When K<sub>2</sub>PI<sub>5</sub> [I4mm] is calculated with SevenNet-l3i5 (machine-learned potential), the compression modulus is 9 GPa.
We ran DFT-PBEsol on NaCd<sub>2</sub>GaS<sub>4</sub> [I-42m] and found that its compression modulus is 50 GPa.
When Rh<sub>2</sub>CdIn [P4/mmm] is calculated with DFT-HSE06, the compression modulus is 159 GPa.
When ZrPtGe2 [P4/nmm] is calculated with DFT-PBEsol, the compression modulus is 143 GPa.
We ran MACE-MPA-0 (machine-learned potential) on GdSc4 [I4/mmm] (remark: not the ground state) and found that its compression modulus is 46 GPa.
When Ra<sub>2</sub>YAsO<sub>6</sub> [Fm-3m] is calculated with DFT-r2SCAN, the compression modulus is 147 GPa.
When Nb<sub>5</sub>Al [Cmmm] is calculated with DFT-PBEsol, the compression modulus is 172 GPa.
When Zr<sub>4</sub>Sn<sub>2</sub>CN [P-3m1] is calculated with PET-OMat-S (machine-learned potential), the compression modulus is 129 GPa.
We ran DFT-HSE06 on Ca2Rh3P [R-3m] and found that its compression modulus is 134 GPa.
We ran DFT-PBEsol on HfRu<sub>3</sub>B [Pm-3m] and found that its compression modulus is 263 GPa.
We ran DFT-HSE06 on CaLaIrGa [Amm2] and found that its compression modulus is 59 GPa.
When Sc<sub>2</sub>Co<sub>5</sub>IrB<sub>4</sub> [Cmmm] is calculated with PET-OMat-S (machine-learned potential), the compression modulus is 223 GPa.
We ran PET-OMat-S (machine-learned potential) on ZnAlSbTe [R3m] and found that its compression modulus is 46 GPa.
We ran DFT-PBEsol on K4SeS3 [P3m1] and found that its compression modulus is 17 GPa.
We ran BEEF-vdW on TiCoSi [P4/nmm] and found that its compression modulus is 171 GPa.
When ScGaAl<sub>2</sub>N<sub>4</sub> [P3m1] is calculated with MACE-MPA-0 (machine-learned potential), the compression modulus is 164 GPa.
When Ba4O3 [P-43m] is calculated with DFT (LDA), the compression modulus is 37 GPa.
We ran r2SCAN+rVV10 on PtPbS<sub>2</sub>Se [C2/m] and found that its compression modulus is 27 GPa.
We ran PET-OMAD-S (machine-learned potential) on SrGa<sub>2</sub>H<sub>2</sub> [P-3m1] and found that its compression modulus is 46 GPa.
When CaNiAsN [P4/nmm] is calculated with PET-OMat-S (machine-learned potential), the compression modulus is 107 GPa.
We ran PET-OMAD-S (machine-learned potential) on Ga<sub>3</sub>AlAsSb<sub>3</sub> [P3m1] and found that its compression modulus is 52 GPa.
When Sr<sub>3</sub>InO [Pm-3m] is calculated with DFT-PBEsol, the compression modulus is 42 GPa.
We ran DFT (LDA) on half-Heusler TiCoAs [F-43m] and found that its compression modulus is 195 GPa.
We ran rVV10 on AlB<sub>2</sub>N<sub>2</sub>P [P3m1] and found that its compression modulus is 88 GPa.
When Nb2Pt [I4/mcm] is calculated with DFT-HSE06, the compression modulus is 234 GPa.
When RuRhAl<sub>2</sub> [P4/mmm] is calculated with PET-OMAD-S (machine-learned potential), the compression modulus is 198 GPa.
When Ir<sub>5</sub>Rh<sub>3</sub> [P4/mmm] is calculated with DFT-PBEsol, the compression modulus is 352 GPa.
When ZrNbV<sub>2</sub>Ge<sub>2</sub> [P4mm] is calculated with DFT-HSE06, the compression modulus is 182 GPa.
When CdY<sub>2</sub>Ag [Fm-3m] is calculated with DFT-r2SCAN, the compression modulus is 67 GPa.
We ran DFT-PBEsol on InGa<sub>2</sub>AlSb<sub>4</sub> [R3m] and found that its compression modulus is 49 GPa.
When CoNiW<sub>2</sub>As<sub>4</sub> [P-3m1] is calculated with DFT-HSE06, the compression modulus is 191 GPa.
When MnCo7 [Fm-3m] is calculated with DFT-PBEsol, the compression modulus is 193 GPa.